Computed values

Na₆Mn₅Te₈ in Cm, No. 8 by r²SCAN (remark: the magnetic order is undecided) => site magnetic moment (max.) 4.39 μ_B, magnetic polarization J 0.10 T, magnetic energy difference ΔE = E_other − E_FM (lowest-energy other order) -117 meV per magnetic atom
Cs₂IrCl₆ in I4/mmm, No. 139 by r2SCAN+rVV10 => V/N 29 Å³ per atom
V₃BrCl₅ in Cm, No. 8 by r²SCAN => V/N 22 Å³ per atom
KBe(CO₃)F in P3c1, No. 158 by HSE06 => theoretical band gap 7.1 eV
CsBaFe4As4 in P4/mmm by r²SCAN => mass density 5.75 g/cm3, formation energy with respect to competing phases 9 meV atom⁻¹, cohesive energy of the solid 3.81 eV/atom, DOS at the Fermi level 0.58 per eV per atom
ordered Ba₀.₈Ca₀.₂S in R-3m, No. 166 by r2SCAN+rVV10 => formation energy from the elements -2.4 eV/atom
CdI2-type VCl₂ in P-3m1, No. 164 by HSE06 => theoretical band gap 4.3 eV
ScAg₃ in Pm-3m, No. 221, NSP calculation by r²SCAN => mass density 8.24 g/cm3, cohesive energy of the solid 3.22 eV/atom, DOS at the Fermi level 0.68 per eV per atom
LiAgO₂ in Cm, No. 8 by r2SCAN+rVV10 => V/N 12 Å³ per atom
B₂O₃ in Cmcm, No. 63, NSP calculation by r2SCAN+rVV10 => formation energy from the elements -2.5 eV/atom; vs lab value: B2O3 (phase not stated): formation enthalpy = -1272.8 kJ/mol (298 K)
Cr3(PO4)2 in C2 by r2SCAN+U+rVV10 => site magnetic moment (max.) 3.13 μ_B, magnetic polarization J 0.32 T, magnetic energy difference ΔE = E_other − E_FM (lowest-energy other order) -82 meV per magnetic atom
CaCo₃O₅ in Cmcm, No. 63 by r2SCAN+U => mass density 5.31 g/cm3, formation energy with respect to competing phases 111 meV atom⁻¹
KY₂CuS₄ in Cmcm, No. 63 by PBE => mass density 3.68 g/cm3, formation energy with respect to competing phases -19 meV atom⁻¹, cohesive energy of the solid 4.82 eV/atom
Rb₂VBr₄ in I4/mmm, No. 139 by r2SCAN+U+rVV10 => mass density 3.88 g/cm3, formation energy with respect to competing phases 27 meV atom⁻¹
Mn2Ni6H5 in R-3m by r²SCAN => mass density 7.69 g/cm3, cohesive energy of the solid 3.65 eV/atom, DOS at the Fermi level 0.242 per eV per atom
AsHBr₂ in Cmc2₁, No. 36 by rev-vdW-DF2 => formation energy from the elements -0.2 eV/atom